Computed values

Formula  Space group  Case  Functional  Remark  Result
fluorinated rutile SnO2 (110) facet with 9.3 × 10¹⁴ F atoms/cm²  -  top Sn atom (originally bonded to 5 O and 1 F) carrying 1 THF, 1.29 nm² cell  r²SCAN+rVV10  a state may be metastable; sensitive to the slab's thickness  Bader charge of the Sn atom 2.59 e; Σq_Bader over the ligands 0.14 e; outward displacement of the Sn atom 0.09 Å; shortest Sn–surface bond length 2.02 Å; remaining back-bond count of the Sn atom to the surface 5
alpha-aluminum oxide  R-3c  Zn substituting for Al next to Zr substituting for Al, in its lowest form at each charge  DD-r²SCAN  the supercell may bias an open shell's anisotropy; not checked against measurements  lowest principal elastic dipole moment at charge +1 and E_F = E_v (positive sign: defect expands the lattice) 25.7 eV; second-largest principal value of the elastic dipole tensor P_ij at q = +1 with the Fermi level at the valence band edge (positive sign for expansion) 27.7 eV; maximum principal elastic dipole, charge +1, E_F − E_VBM = 0 (positive for expansion) 30.4 eV
solute Mo at the coherent Ir(111)/Ru(0001) heterointerface  -  one solute atom per 0.77 nm², matched at 1:1 surface cells, rotated by 0°, Ru strained by 0.5% and 0.5%  PBEsol  the same calculation in r2SCAN missed its lab check; an idealized interface, with no sites tried inside the Ru; the conductor would break within itself first  solute-induced change in the work of separation per solute atom in the Rice-Wang model, solute on the Ru side after fracture (negative = embrittling) 2.23 eV
a shorted capacitor of wurtzite AlN (0001) between Pt(111) electrodes  -  8 cation planes thick, fcc Pt strained to fit the film, abrupt single-domain model, with 2/3 N added for each outermost cation at its top interface, polarized toward the top interface, planes counted from the interface that the polarization points away from  r²SCAN+rVV10  not checked against measurements; an electrode reconstructed  PDOS of cation plane 7 at the Fermi level 0.00077 per eV per cation; PDOS of cation plane 8 at the Fermi level 0.0055 per eV per cation
SiOₓ glass (x = 1.5, simulated as Si44O66)  -  reaction Si-O + NH3 → Si-NH2 + H-O of one molecule with one Si-O bond, at one 1.63 Å bond picked for a low product, with the attacked Si bonded to 4 O, and the leaving O to 2 Si at an angle of 153° to the bond  PBE0-D3(BJ) on r²SCAN+rVV10 geometries  the same calculation in r2SCAN+rVV10 missed its lab check on reaction energies; the glass is a bond-switching model  net reaction energy E_rxn (reference: molecule in vacuum and empty glass matrix, negative values favorable) 0.02 eV
ligand substitution in aqueous medium ([TeO(OH)2(H2O)] + C6H6O2 ⇄ [Te(C6H4O2)(OH)2] + 2 H2O)  -  ligand, in any protonation state: catecholate  r²SCAN-D4/SMD//B3LYP-D4 with no outer waters  not checked against measurements, and ωB97M-V/SMD's mean absolute error on binding constants is 9.3 log units  log K_eq at 25 °C 5.4
clean InP(110) surface after uptake of 8.2 Br atoms/nm²  -  reaction 1/2 Br2(g) → Br(surface), 1.47 nm² cell  rev-vdW-DF2//r²SCAN+rVV10  r2SCAN+rVV10 missed its lab check on metals; a rebuilt layer, which a real surface needn't reach  average reaction energy from zero to this coverage -1.42 eV; incremental reaction energy, averaged from 5.4 per nm² up to this coverage -1.10 eV
zero-bias MIM junction of FE Hf0.5Zr0.5O2(001) (Pca2_1) with Ti(0001) on both sides  -  8 cation planes thick, ordered alloy, hcp Ti strained to fit the film, abrupt single-domain model, polarization counted from cubic fluorite  LDA on r²SCAN+rVV10 geometries  not checked against measurements; the film became distorted at an interface  out-of-plane electric field E_z inside the film (negative if antiparallel to P) -2.6 MV/cm
orthorhombic zirconium disilicide  Cmcm  free-standing 1.1 nm thick (001) film, 6 atomic layers, 300 K, current along [1-10]  r²SCAN  not checked against measurements  ballistic conductance per unit width 3.85 G₀/nm; ballistic conductance per unit cross-sectional area 0.271 ×10¹⁵ S/m²; (G_bal/A)/(G_bal/A)_bulk 1.20; conductivity relative to bulk at the same constant relaxation time 1.27
α-cristobalite SiO2(101) surface with 4.9 single silanol groups per nm²  -  Zr atom (in a molecule with no bond to the surface; bonded to 3 N and 5 C) of intact adsorbed ZrCp(NMe2)3, coverage 0.61 per nm²  PBEsol ΔSCF on r²SCAN+rVV10 geometries  not checked against measurements; at best metastable, as a reacted form is lower; less sure for a transition metal in a compound  Zr 3d5/2 core-level binding-energy shift relative to Zr bonded to 3 N and 5 C in gaseous ZrCp(NMe2)3 0.71 eV
[Ru(C2H8N2)2(H2O)2]²⁺ in aqueous solution  -  octahedral, singlet, ligand bound by 4 amine N; ligand, in any protonation state: ethylenediamine  B3LYP-D4/C-PCM with 12 explicit outer waters  -  average Ru–N(amine) bond length 2.127 Å; mean bond length ⟨Ru–O_w⟩ 2.194 Å; number of solute–outer water hydrogen bonds with the solute as donor 6; number of hydrogen bonds donated to the solute by outer-shell water molecules 2
N vacancy decorated with 2 H atoms in the interfacial region of Al2SiO5 on GaN(0001)  -  1.5 Å into the GaN from interface 1, the Ga face, (0001), of GaN against Al2SiO5  r²SCAN  one site in one model; a metastable level in HSE06; the passivant doesn't stay bonded at the defect; the defect moves or rebonds away from this site; includes a wider rearrangement of the stack; an unsure charge correction; the same calculation in HSE06 missed its lab check  (+5/+4) charge transition level above the VBM of GaN 1.39 eV
SiH2I2* → SiH2I* + I* step on Si-terminated t-MoSi2(112) at a (CH3)3CN precoverage of 2.4 nm⁻²  -  1.65 nm² cell  RPBE//rev-vdW-DF2  -  reverse activation energy relative to the separately adsorbed products 1.27 eV
a shorted capacitor of polar (Pca21) Hf0.5Zr0.5O2 (001) between Mo(110) electrodes  -  8 cation planes thick, ordered alloy, bcc Mo strained to fit the film, abrupt single-domain model, polarization counted from cubic fluorite, with 1/6 O added for each outermost cation at its top interface, at the bottom electrode  LDA on r²SCAN+rVV10 geometries  the same calculation in r2SCAN+rVV10 missed its lab check; includes any change in the interface's bonding  ferroelectric modulation of the electron barrier height (polarisation away from minus towards the electrode) -0.03 eV
2H-WS2:Fe (P63/mmc, [Fe] = 7.7×10²⁰ cm⁻³, 4.17% of W sites)  -  bulk layered crystal, periodic array of neutral dopants, at the undoped r2SCAN+rVV10 lattice, second-lowest competing form, site symmetry mm2  r²SCAN+rVV10  not checked against measurements  energy relative to the preferred form with site symmetry -6m2 0.210 eV; ⟨d_NN⟩ around Fe 2.301 Å; shortest Fe nearest-neighbor distance 2.291 Å; longest bond distance from Fe to its first coordination shell 2.321 Å; off-centre displacement of iron 0.10 Å; M_tot per dopant 2 μ_B
adsorbate-free W(110)  -  surface W atom (bonded to 10 W, and to O and C of the adsorbate; level with the adsorbate-free surface's top heavy atom; one of 2 alike) beside reacted COS (split into CO (on W) and S (on W)), coverage 0.88 per nm²  PBEsol ΔSCF on r²SCAN+rVV10 geometries  its lab check passed, but had no case like this; other products may be lower  BE(W 4f7/2) relative to the Fermi edge with single-line experimental calibration 31.32 eV; W 4f7/2 BE shift from the substrate signal -0.07 eV